Computed values

1. triclinic Au1 Ca1 F5 (space group #2), +1% biaxial (001) strain at constant perpendicular cell length: vdW-DF-cx theoretical lowest direct bandgap 2.453 eV
2. NbVRh2Pt2Zn2 (space group C222): HSE06 (remark: without LO-TO splitting) maximum zone-center phonon frequency (no LO-TO splitting) 265 cm⁻¹